[RPBE-D3//r²SCAN+rVV10] trimethylsiloxy-functionalized α-cristobalite SiO2(101) (2.4 OSiMe3 and 2.4 OH per nm²) with adsorbed SiCl4, coverage 0.61 per nm², intact (remark: not checked against measurements; distant slab atoms move, so it may depend on the cell's size; one of several forms of this termination): adsorption energy (negative if bound) = -0.36 eV
[HSE06-D3//r²SCAN+rVV10] MeSO3H adsorbed on hydroxylated α-Al2O3(0001), with 15.3 bridging OH per nm², coverage 0.73 per nm², intact (remark: not checked against measurements; at best metastable, as a reacted form is lower in r2SCAN+rVV10): adsorption energy (negative if bound) = -0.72 eV
[rev-vdW-DF2] CH2F2 on NH-terminated TiN(111), with 1 ML NH in the next-layer N sites, coverage 1.08 per nm², intact (remark: not checked against measurements; an idealized termination): adsorption energy (negative if bound) = -0.21 eV
[vdW-DF2] HfCl4(ads) on clean Mo(110), coverage 0.89 per nm², intact (remark: the same calculation in r2SCAN+rVV10 missed its lab check): adsorption energy (negative if bound) = -1.64 eV
[r²SCAN+rVV10//rev-vdW-DF2] CH3NCH2 adsorbed on Si-terminated CoSi2(111) (remark: the same calculation in rev-vdW-DF2 missed its lab check): adsorption energy (negative if bound) = -1.77 eV, formation energy (against CH4(g), NH3(g) and H2(g)) = 1.72 eV
[r²SCAN+rVV10] RuCp2 adsorbed on bare rutile SnO2(110), coverage 0.78 per nm², intact (remark: not checked against measurements; depends on the slab's thickness): adsorption energy (negative if bound) = -1.30 eV
[RPBE-D3//r²SCAN+rVV10] Mo(CO)6 adsorbed on Si(110)-(1×1)-H with monolayer H termination of the top Si atoms, coverage 0.80 per nm², intact (remark: not checked against measurements): adsorption energy (negative if bound) = -0.33 eV
[RPBE-D3//r²SCAN+rVV10] OH adsorbed on fluorinated wurtzite ZnO(10-10), with 11.9 F per nm², coverage 0.75 per nm², intact (remark: not checked against measurements; the gap nearly closes, so it's sensitive to the cell and method; the surface is metastable, as it has a lower form; a bond of the surface opens): adsorption energy (negative if bound) = -1.46 eV
[rev-vdW-DF2//r²SCAN+rVV10] Sn(NMe2)4 adsorbed on hydroxylated hexagonal La2O3(0001), with 10.0 OH per nm², coverage 0.83 per nm², intact (remark: not checked against measurements; one of several forms of this termination; the surface is metastable, as it has a lower form; a bond of the surface opens): adsorption energy (negative if bound) = -1.13 eV
[ωB97M-V//r²SCAN+rVV10] TaCl5/chlorinated rutile-TiO2(110) (Cl_t 2.6 nm⁻², Cl_br 2.6 nm⁻²), coverage 0.87 per nm², intact (remark: not checked against measurements; depends on the slab's thickness): adsorption energy (negative if bound) = -1.16 eV
[r²SCAN+rVV10] HfCl4 adsorbed on a free monolayer of WSe2, coverage 0.66 per nm², intact (remark: not checked against measurements): adsorption energy (negative if bound) = -0.45 eV
[ωB97M-V//r²SCAN+rVV10] atomic H adsorbed on bare monoclinic HfO2(-111), coverage 0.76 per nm² (remark: not checked against measurements): adsorption energy (negative if bound) = -1.13 eV, adsorption energy (against half a free H2 molecule) = 1.23 eV
[RPBE-D3//r²SCAN+rVV10] H2O2 adsorbate on a bare β-Ga2O3(010) slab, coverage 0.73 per nm², intact (remark: the surface is metastable, as it has a lower form; at best metastable, as a reacted form is lower in r2SCAN+rVV10): adsorption energy (negative if bound) = -1.84 eV
[r²SCAN+rVV10//rev-vdW-DF2] ZnF2 adsorbed on Rh(111) (remark: the same calculation in rev-vdW-DF2 missed its lab check; some starts fell apart, so it may be short-lived; the slab's lower magnetic state isn't used): adsorption energy (negative if bound) = -1.68 eV, formation energy (against Zn(s), HF(g) and H2(g)) = -1.10 eV
[vdW-DF2] HfCl4 on an initially clean (010) face of NiSi, orthorhombic Pnma cell, shortest axis b, coverage 0.89 per nm², intact (remark: not checked against measurements; the thin slab distorts; the surface is metastable, as it has a lower form): adsorption energy (negative if bound) = -0.49 eV
[r²SCAN+rVV10//rev-vdW-DF2] SiF3N(CH3)2 adsorbed on Si-terminated tetragonal MoSi2(112) (remark: the same calculation in rev-vdW-DF2 missed its lab check): adsorption energy (negative if bound) = -0.97 eV, formation energy (against CH4(g), NH3(g), SiH4(g), HF(g) and H2(g)) = -3.63 eV
[r²SCAN+rVV10//rev-vdW-DF2] cyclo[CH2CH2CH2CH2CH2CH2CHCH] adsorbate on IrSi(011) with Si termination (axes b < a < c) (remark: the same calculation in rev-vdW-DF2 missed its lab check): adsorption energy (negative if bound) = -1.71 eV, formation energy (against CH4(g) and H2(g)) = 6.02 eV
[rev-vdW-DF2] BuSH adsorbed on W(110), with half a layer of O in threefold hollows (2×1), coverage 0.88 per nm², intact (remark: not checked against measurements; at best metastable, as a reacted form is lower in r2SCAN+rVV10): adsorption energy (negative if bound) = -1.24 eV
[rev-vdW-DF2//r²SCAN+rVV10] AlMe2(OiPr) adsorbed on a free monolayer of MoS2, with one top S in 16 missing, coverage 0.72 per nm², intact (remark: not checked against measurements; counts from the monomer, though the vapour can be largely dimers): adsorption energy (negative if bound) = -0.70 eV
[rev-vdW-DF2//r²SCAN+rVV10] HNMe2 adsorbed on a free sheet of graphene, coverage 0.77 per nm², intact: adsorption energy (negative if bound) = -0.30 eV
[rev-vdW-DF2//r²SCAN+rVV10] WCl5 adsorbed on a clean amorphous InGaZnO4 surface, coverage 0.86 per nm², intact (remark: not checked against measurements; partly dissociated, with a bond stretched by over 18%; one small patch, and a learned potential made the glass; a bond of the surface opens): adsorption energy (negative if bound) = -3.40 eV
[HSE06-D3//r²SCAN+rVV10] PH3 adsorbed on bare Si0.5Ge0.5(100), with buckled dimers (p(2×2)), coverage 0.82 per nm², intact (remark: the same calculation in r2SCAN+rVV10 missed its lab check; one random arrangement of the alloy): adsorption energy (negative if bound) = -1.38 eV
[HSE06-D3//r²SCAN+rVV10] O adatom on hydroxylated monoclinic ZrO2(-111) with 4.5 bridging OH per nm², coverage 0.75 per nm² (remark: not checked against measurements; a bond of the surface opens): adsorption energy (negative if bound) = -2.45 eV, adsorption energy (against half a free O2 molecule) = 0.27 eV
[r²SCAN+rVV10] SiCl4 adsorbed on Ge(110)-(1×1)-H with monolayer H termination of the top Ge atoms, coverage 0.74 per nm², intact (remark: not checked against measurements): adsorption energy (negative if bound) = -0.30 eV
[RPA+rSE@PBEsol//r²SCAN+rVV10] HF adsorbed on bare In0.5Ga0.5As(110), coverage 0.69 per nm², intact (remark: not checked against measurements; the alloy is an ordered stand-in): adsorption energy (negative if bound) = -0.55 eV
[HSE06-D3//r²SCAN+rVV10] H2S adsorbed on hydroxylated bixbyite In2O3(111), with 3.4 bridging OH per nm², coverage 0.56 per nm², intact (remark: not checked against measurements; at best metastable, as a reacted form is lower in r2SCAN+rVV10): adsorption energy (negative if bound) = -0.66 eV
[RPBE//rev-vdW-DF2] CH3NCH2 adsorbed on Al/Rh-terminated RhAl(110) (remark: the same calculation in rev-vdW-DF2 missed its lab check): adsorption energy (negative if bound) = -0.33 eV, formation energy (against CH4(g), NH3(g) and H2(g)) = 2.99 eV
[HSE06-D3//r²SCAN+rVV10] HfI4 on bare alpha-MoO3(010), coverage 0.77 per nm², intact (remark: not checked against measurements; the gap nearly closes, so it's sensitive to the cell and method; at best metastable, as a reacted form is lower in r2SCAN+rVV10): adsorption energy (negative if bound) = -0.79 eV
[rev-vdW-DF2//r²SCAN+rVV10] NH3 on the fully Si–H terminated 4H-SiC(0001) surface, coverage 1.02 per nm², intact (remark: not checked against measurements): adsorption energy (negative if bound) = -0.10 eV
[RPBE-D3//r²SCAN+rVV10] NH2 on an initially clean (100) surface of MgO, coverage 0.71 per nm², intact (remark: not checked against measurements): adsorption energy (negative if bound) = -0.70 eV
[r²SCAN+rVV10] HfCl4 on AlN(0001) covered by F at three-quarters of a monolayer, counted per top Al atom, coverage 1.00 per nm², intact (remark: not checked against measurements; the slab has an unscreened polarization field; a bond of the surface opens): adsorption energy (negative if bound) = -3.41 eV
[RPBE//rev-vdW-DF2] AlCl3 on Al-terminated γ-TiAl(110) (remark: the same calculation in rev-vdW-DF2 missed its lab check): adsorption energy (negative if bound) = -1.22 eV, formation energy (against Al(s), HCl(g) and H2(g)) = -4.11 eV